First-principles data

At the PBEsol on HSE06 geometries level, a Si vacancy (charge +1; spin moment 1 μB; 3.8 Å into the 4H-SiC from the interface; nearest its centre are C at 0.5 Å, C at 1.7 Å and C at 1.7 Å) in a stack of SiO2 on 4H-SiC(11-20) (remark: atoms' shifts narrowly missed their lab check; one small model of the interface; atoms move off their sites) shows a defect-induced Si 2p XPS binding energy shift in the initial-state approximation, averaged over the 2 atoms forming the higher-valued of 2 sets located 3.1 Å from the center of the defect of 0.95 eV, a defect-induced initial-state C 1s core-level shift for one atom 3.1 Å from the defect center of 0.54 eV, an initial-state ΔBE(Si 2p) due to the defect (single atom, lower ΔBE of 2 site types 3.2 Å from defect center) of 0.26 eV and a defect-induced Si 2p BE shift without final-state effects (one atom 3.2 Å from the defect center, higher signed value of the 2 site types there) of 0.80 eV.
At the PBEsol on HSE06 geometries level, a Si dangling bond (backed by three Si) (charge -1; 0.5 Å into the Si from the interface; nearest its centre are Si at 0.0 Å, Si at 2.3 Å and Si at 2.4 Å) in a stack of (001)Si/SiO2 structure (remark: atoms' shifts narrowly missed their lab check; one small model of the interface) shows a defect-induced initial-state Si 2p core-level shift for one atom 0.0 Å from the defect center of -1.02 eV, a defect-induced initial-state Si 2p core-level shift for one atom 2.3 Å from the defect center of -0.46 eV, a defect-induced initial-state Si 2p core-level shift for one atom 2.4 Å from the defect center of -0.50 eV, a defect-induced initial-state Si 2p core-level shift for one atom 2.5 Å from the defect center of -0.56 eV, an initial-state ΔBE(O 1s) due to the defect (single atom, lower ΔBE of 2 site types 3.5 Å from defect center) of -0.49 eV and a defect-induced O 1s BE shift without final-state effects (one atom 3.5 Å from the defect center, higher signed value of the 2 site types there) of -0.35 eV.
At the PBEsol on HSE06 geometries level, a Si dangling bond (backed by three Si, a centre of the Pb family) with N in place of the Si (charge 0; 0.8 Å into the Si from the interface; nearest its centre are N at 0.0 Å, Si at 1.8 Å and Si at 1.8 Å) in a stack of (001)Si/Si4O5N2 structure (remark: atoms' shifts narrowly missed their lab check; one small model of the interface) shows an initial-state ΔBE(Si 2p) due to the defect (single atom, lower ΔBE of 2 site types 1.8 Å from defect center) of 0.65 eV, a defect-induced Si 2p BE shift without final-state effects (one atom 1.8 Å from the defect center, higher signed value of the 2 site types there) of 0.97 eV, a defect-induced initial-state Si 2p core-level shift for one atom 1.9 Å from the defect center of 0.97 eV, a defect-induced initial-state N 1s core-level shift for one atom 2.8 Å from the defect center of 0.19 eV, a defect-induced initial-state N 1s core-level shift for one atom 3.0 Å from the defect center of 0.11 eV and a defect-induced initial-state N 1s core-level shift for one atom 3.1 Å from the defect center of 0.07 eV.